Calculations on Ni5PtFeMn (space group P4/mmm, no. 123) with DFT-LDA yield a near-Fermi-level density of states (DOS, window half-width ≈ 0.2 eV) of 0.807 states/eV per atom, a DOS spin polarization near EF of -24.99 % and a maximum atom-resolved spin moment of 3.140 μ_B. With r2SCAN meta-GGA, we obtain for SnCo3Nb3GeSi2 (space group Pm, no. 6) (-1% uniaxial strain along [100]) a lattice parameter a of 6.099 Å, a b lattice parameter of 3.611 Å, a unit cell dimension c of 7.015 Å, a ρ of 7.558 g/cm3, a mean NN distance of 2.384 Å and a shortest Co–neighbor distance in the first coordination shell of 2.202 Å. Calculations on Ba2H3NSe6 (space group P-62m, no. 189) with r2SCAN meta-GGA yield a lowest optical phonon frequency at Γ (imaginary shown as negative) of -43.60 1/cm. With DFT (PBE), we obtain for Zn2HgCdS4 (space group P3m1, no. 156) (remark: doubtful: it includes the strain energy of another functional's geometry) a ΔHf of -0.54 eV per atom. With DFT (PBEsol), we obtain for Ti3SeS2 (space group Cm, no. 8) (-0.8% uniaxial strain along [100]) (remark: doubtful) a near-Fermi-level density of states (DOS, window half-width ≈ 0.2 eV) of 0.191 states/eV per atom. With LAK, we obtain for SnTiSr2O6 (space group I4/m, no. 87) (remark: doubtful: it includes the strain energy of another functional's geometry) a ΔHf of -3.03 eV per atom. With DFT (PBEsol), we obtain for Ti2Hf3N5 (space group R-3m, no. 166) (-2.25% biaxial strain in the (0001) plane) an atomic volume of 10.3 Å³/atom. Calculations on CuCo5Ru (space group P-6m2, no. 187) with SevenNet-l3i5 (machine-learned potential) yield a single-crystal elastic constant C44 of 67.58 GPa, a Voigt-Reuss-Hill Poisson ratio ν_VRH of 0.339, an aggregate compressional wave velocity VP of 5.596 km/s, a S-wave velocity of the polycrystalline material of 2.763 km/s and a Debye temperature from elastic constants of 407.2 K. Calculations on AlGaAsSb (space group P3m1, no. 156) (-2% biaxial strain in the (0001) plane) with DFT (PBEsol) yield a calculated minimum direct band gap of 0.388 eV. Calculations on a sheet of ZnGeI6 with DFT (PBE) yield an ionization potential of 6.12 eV. With DFT (PBE), we obtain for ZrTiO4 (space group P-4m2) (at 4 GPa) a dilatation ΔV/V of -2.525 %. Calculations on MgPbSeTe (space group R3m, no. 160) with PET-OMat-S (machine-learned potential) (remark: doubtful: it includes the strain energy of another functional's geometry) yield a ΔHf of -0.67 eV per atom. With MACE-MPA-0 (machine-learned potential), we obtain for PbSiGe2 (space group P3m1, no. 156) a single-crystal elastic constant C44 of 17.24 GPa. Calculations on SnZnN2 (space group F-43m, no. 216) with DFT (PBEsol) (remark: doubtful: it includes the strain energy of another functional's geometry) yield a configurational energy (R3m ordering taken as zero) of 7.796 meV per atom. With DFT-LDA, we obtain for Al3GaSe6 (space group R3) (remark: doubtful: it includes the strain energy of another functional's geometry) a ΔHf of -0.71 eV per atom. With HSE06 hybrid DFT, we obtain for cubic perovskite SnCaO3 (space group Pm-3m, no. 221) a calculated bandgap of 3.13 eV. Experiment gives SnCaO3 (orthorhombic perovskite, Pnma) a band gap of 4.4 eV.